DFT results

HSE06 on r²SCAN geometries run on a-InGaZnO₄ (cooling rate 3 K/ps), In atom (bonded to 7 O; to 6 O without the defect; 3.64 Å from the defect) at an O vacancy holding one H (charge +1; as H on metal; the missing O was bonded to 2 Ga and 1 Zn; nearest metals Ga at 1.7 Å, Zn at 1.8 Å, Ga at 2.1 Å, Zn at 3.6 Å and In at 3.6 Å) (remark: such values missed their lab check, which had only other elements; a learned potential made the glass; includes a lasting rearrangement of the glass) finished: quadrupole coupling C_Q of ¹¹⁵In = -84 MHz